DFT results

Formula, Space group, Case, Functional, Remark, Result
Mg₂SiSe₆S, -, "sheet, ε_biax = +1.5% in plane", PET-OMat-S (machine-learned potential), "doubtful: the cells may differ in a second way, such as a distortion that only some of them made, so their differences needn't come from the stated change", elastic strain energy 54.00 meV/atom; mean in-plane 2D stress (positive = tensile) 2.931 N/m
Pb3S2Se, P-3m1, "+1.6% biaxial strain in the (0001) plane, other dimensions held", PET-MAD-S 1.6 (machine-learned potential), -, elastic strain energy 4.990 meV/atom; mean in-plane normal stress in the tension-positive convention 1.754 GPa
rock-salt lithium chloride, Fm3̄m, (110) plane strained biaxially by +2.4%, PET-OMAD-S (machine-learned potential), -, elastic strain energy 4.068 meV/atom; mean in-plane normal stress in the tension-positive convention 1.634 GPa
Si6GeSn5, P3m1, -2% biaxial strain in the (0001) plane, GGA-PBEsol, -, elastic strain energy 10.10 meV/atom; mean in-plane normal stress in the tension-positive convention -3.094 GPa
VTaTi₂Si₄, Pmm2, (001) plane strained biaxially by +0.5%, SevenNet-0 (machine-learned potential), doubtful: it relaxed to a cell whose proportions differ from the given one's by over 8%, elastic strain energy 0.463 meV/atom; mean in-plane normal stress in the tension-positive convention 0.878 GPa
Ti₃SrBa₂O₉, Cmmm, uniaxially strained by -0.75% along [001], GGA-PBE, -, elastic strain energy 0.602 meV/atom; axial stress under uniaxial loading (tensile positive) -1.852 GPa
Al₃GaO₆, R3, (0001) plane strained biaxially by +0.75%, MACE-MPA-0 (machine-learned potential), -, elastic strain energy 1.611 meV/atom; mean in-plane normal stress in the tension-positive convention 3.772 GPa
NiIBr, -, "sheet, +4% biaxial strain in its plane", MACE-MPA-0+D3(BJ) (machine-learned potential), -, elastic strain energy 20.45 meV/atom; mean in-plane 2D stress (positive = tensile) 1.819 N/m